Simulation summary

HSE06+D3(BJ) gives a freestanding sheet of Br₆Ga₂Ra (R3) (1 layer) a calculated band gap of 4.46 eV.

HSE gives a neutral Rh-on-Mg antisite in SrMgRh2Ge2 (P4mm) (24-atom cell, from the pure elements) (remark: doubtful: it includes the strain energy of another functional's geometry) an E_f of 0.46 eV.

GGA-PBEsol gives a neutral interstitial oxygen atom (Oᵢ) in NaHCN₂ (Pbcm) (40-atom cell, from the pure elements) an E_f of -0.40 eV.

LDA predicts that Sr3InAlSi2 (Imm2) has a N(E) within ~0.2 eV of EF of 0.301 states/eV per atom.